First-principles data

r2SCAN gives trigonal Mg₂Hf₃Ta₂N₈H₂ (P3̄m1) a total magnetic moment per atom of 0.00 Bohr magnetons per atom.
r²SCAN+rVV10 gives monoclinic Co₃Sn₃As₄ (cobalt tin arsenide) (C2/c) a crystal density of 7.76 g/cm³, an energy above the convex hull of competing phases of 61 meV atom⁻¹, a cohesive energy of the solid of 3.88 eV atom⁻¹ and a Fermi-level density of states of 0.26 per eV per atom.
r2SCAN gives KNi5Cu3 (P63/mmc) an atomic volume of 15.0 A^3/atom.
r²SCAN+rVV10 gives orthorhombic intermetallic RbKAuBi (Pnma) a crystal density of 6.07 g/cm³, an energy above the convex hull of competing phases of -1 meV atom⁻¹ and a cohesive energy of the solid of 2.50 eV atom⁻¹.
r2SCAN gives orthorhombic intermetallic LaTi₄Pd₂ (Pmmn) a largest atom-resolved magnetic moment of 0.76 Bohr magnetons, a μ0M of 0.00 T and a spin polarization ratio at the Fermi energy (absolute value) of 0.00 %.
r2SCAN gives monoclinic Sr₃Nb₂As₄ (strontium niobium arsenide) (P2) a ΔHf of -0.95 eV atom⁻¹.
r²SCAN+rVV10 predicts that monoclinic Co₃In₃P₄ (cobalt indium phosphide) (Pm) has an atomic volume of 16.2 A^3/atom.
r2SCAN gives monoclinic Be₉BO₉N (Cm) a shear modulus μ of 179 GPa and a Young modulus of 429 GPa.
r²SCAN+rVV10 predicts that orthorhombic MnAuNbS₄ (manganese gold niobium sulfide) (I222) has a ΔHf of -0.71 eV atom⁻¹.
r2SCAN gives ZnFe2GeN4 (R-3m) a ΔHf of 0.06 eV atom⁻¹.
HSE06 predicts that tetragonal BaFe₂S₄ (barium iron sulfide) (I422) has a computed direct band gap of 2.78 eV.
r²SCAN+U predicts that Li4Ni3Pd3Nb2O16 (P1) has a total magnetic moment per atom of 0.00 Bohr magnetons per atom.
r2SCAN predicts that monoclinic NaSrNbVO₆ (P2₁) has a shear modulus μ of 86 GPa and a Young modulus of 207 GPa.
r2SCAN predicts that Ca2Pd2O5 (P21/c) has a ΔHf of -1.81 eV atom⁻¹.
PBEsol+DMFT at 600 K with a fixed double counting, paramagnetic predicts that orthorhombic Zr₄V₃CrAs₄ (zirconium vanadium chromium arsenide) (Pmmm) (double counting: fixed, bands: pbesol, kelvin: 600) has a DMFT gap in the paramagnetic phase of 0.0 eV, an effective mass enhancement from dynamical mean-field theory of 1.56, a coefficient of the T-linear electronic heat capacity per formula unit in DMFT of 49.9 mJ/(mol K²), a long-time local moment from DMFT of 1.27 Bohr magnetons and an instantaneous local moment from dynamical mean-field theory of 2.35 Bohr magnetons.
r²SCAN+U+rVV10 predicts that monoclinic Bi₂FePdO₆ (bismuth iron palladium oxide) (Pc) has a largest atom-resolved magnetic moment of 3.84 Bohr magnetons, a μ0M of 0.00 T and an energy by which FM order is favored over the best competing order of -62.6 meV per magnetic atom.
r²SCAN+U predicts that cubic Ba₂CuTaO₆ (barium copper tantalum oxide) (Fm3̄m) has a largest atom-resolved magnetic moment of 0.97 Bohr magnetons, a μ0M of 0.00 T and an energy by which FM order is favored over the best competing order of -102 meV per magnetic atom.
r²SCAN+rVV10 gives rock-salt cobalt monocarbide a computed bandgap of 0.00 eV.
r2SCAN gives orthorhombic SrMnO₂ (strontium manganese oxide) (Pca2₁) an atomic volume of 15.2 A^3/atom.
r2SCAN predicts that triclinic Sc₃In₃N₂O₂F₂₀ (P1̄) has a clamped-ion permittivity ε∞ computed with the r2SCAN functional of 2.42.
r²SCAN+U+rVV10 gives CsLiCo2Si4O10F2 (C2/m) (remark: the magnetic order is undecided) a largest atom-resolved magnetic moment of 2.63 Bohr magnetons, a μ0M of 0.28 T and an energy by which FM order is favored over the best competing order of 0.0 meV per magnetic atom.
r2SCAN predicts that the (011) facet of orthorhombic SnGe (tin germanide) (Pnnm) has a specific surface energy of 0.85 J/m2.
r²SCAN+rVV10 gives trigonal ErH₂Cl (P3̄m1) (ISPIN = 1) (remark: 4f levels left out) a computed direct band gap of 2.29 eV.
r²SCANh gives tetragonal KMnTe₂ (potassium manganese telluride) (I4̄m2) a computed bandgap of 0.00 eV.